ReTe4W [P-6m2], external pressure of 3 GPa by PBEsol => computed energy band gap 0.00 eV
C2GePb3 [P3m1], (0001)-plane biaxial strain: -0.75% by MACE-MPA-0 (machine-learned potential) => E_strain 0.496 meV atom⁻¹, average in-plane stress (σxx + σyy)/2 (tensile > 0) -0.489 GPa
HfO6TiZr [P3m1] by r²SCAN => computed lowest direct bandgap 2.313 eV
NaTl-type lithium aluminide, (001)-plane biaxial strain: +0.75% by SevenNet-l3i5 (machine-learned potential) => E_strain 0.308 meV atom⁻¹, average in-plane stress (σxx + σyy)/2 (tensile > 0) 0.412 GPa
AlCMo2 MAX phase by LDA (remark: doubtful: it includes the strain energy of another functional's geometry) => formation energy from the elements -0.18 eV per atom
Al3InO6 [Cm], (001)-plane biaxial strain: +1.6% by PBEsol => computed energy band gap 3.11 eV
h-scandium(III) nitride [P63/mmc], input structure: wurtzite (B4) by PBE0 => computed lowest direct bandgap 3.023 eV [lab value: ScN (rock-salt, Fm-3m): smallest direct gap = 2.1 eV]
K2ZnH2Br2 [P4/mmm] by r²SCAN+D3(BJ) => crystal density 3.153 g/cm^3, average nearest-neighbor distance 2.459 Å, cell length a 4.218 Å, unit-cell parameter c 9.040 Å, average distance from the Zn site to its 4 nearest neighbors 2.109 Å
C8Si7Zr [R3m] by SevenNet-l3i5 (machine-learned potential) => bulk elastic modulus 186 GPa
Mo2S3Se, 2D sheet, both in-plane lattice constants changed by -0.8% by GLLB-SC => hole effective mass mh* harmonically averaged over directions 0.579 m_e
ScTaGa2 [Pmmm] by SCAN => DOS within ~0.2 eV of EF 0.553 states/eV per atom, average Fermi velocity 4.581 10⁵ m/s
AlN2Ta [P-6] by RPBE => DOS within ~0.4 eV of EF 0.200 states/eV per atom